First-principles data

1. Al₃F₁₁ (#15): HSE calculated electronic band gap 6.9 eV
2. Pt5Hg2Al (P4/mmm): r²SCAN modulus of rigidity 45 GPa, Young's modulus 126 GPa
3. Nb₂Ni₅Cu (#6): r²SCAN compression modulus 220 GPa
4. NiC₄N₆ (#136): r²SCAN elongation ratio of the Wulff shape 4.04, flatness of the equilibrium crystal shape 1, fraction of the Wulff shape covered by the predominant {hkl} family 57 %, weighted surface energy of the Wulff shape 0.21 J/m^2, energy of formation of a 5 nm nanocrystal 0.345 eV/atom, Wadell sphericity of the Wulff polyhedron 0.75
5. Ta₂FeRu₃Al₂ (#115): r²SCAN volumetric mass density 11.41 g/cm3, formation energy with respect to competing phases 23 meV atom⁻¹, crystal binding energy relative to isolated atoms 6.51 eV/atom
6. Ti₃W (#225), face: (1 0 0): a learned potential, on slabs that it relaxed and DFT didn't Wulff-averaged surface energy from slabs optimized by a machine learning interatomic potential without DFT relaxation 2.40 J/m^2, area fraction of the dominant facet family in the Wulff shape (MLIP-relaxed slabs, no DFT relaxation) 23 %, Wulff shape flatness (MLIP-relaxed slabs, no DFT relaxation) 1, equilibrium morphology elongation (slabs optimised with an ML potential, not with DFT) 1, Wulff shape sphericity (MLIP-relaxed slabs, no DFT relaxation) 0.99, {100} contribution to the surface area of the equilibrium crystal shape (ECS), from slabs optimized with an ML potential rather than DFT 13 %
7. AlMo(PO₄)₃(101̄4) surface (#148): r²SCAN surface energy per unit area 1.0 J/m^2
8. MgHf₂WC₄ (#160): r²SCAN formation energy from the elements -0.3 eV/atom
9. LuNiAl4 (Cmcm): r²SCAN compression modulus 105 GPa
10. RbAlO₂ (#227): r²SCAN volumetric mass density 3.71 g/cm3, formation energy with respect to competing phases 21 meV atom⁻¹, crystal binding energy relative to isolated atoms 5.27 eV/atom
11. AgCu₂TaS₄(001) surface (#111), slab: large: the study of adsorption in HSE06 (starting from r2SCAN's structures) E_ads of CO (HSE06) -0.88 eV
12. Sc₃SnB₅ (#187): GGA-PBEsol modulus of rigidity 121 GPa, Young's modulus 286 GPa
13. NbFe₁₀Co₁₆Ni₈Ga₁₃ (#25): r²SCAN cell volume per atom 12 Å3/atom
14. Pt₃Si (#129): GGA-PBEsol compression modulus 245 GPa
15. NiSn3As4 (I-42m): r2SCAN+rVV10 cell volume per atom 26 Å3/atom
16. Y₃Ni₈Ge₈ (#139): r²SCAN cell volume per atom 15 Å3/atom